Simulation summary

Crystal	Symmetry	System	Functional	Result
La$_{4}$Co$_{3}$PdGe$_{4}$N$_{4}$	I-42m, No. 121	-	r²SCAN	V/N 16.2 Å^3/atom
TaNbC2	P4/nmm	(100) surface, 4.7 Å film	MACE-MPA-0 (machine-learned potential)	surface energy 2.79 J m⁻²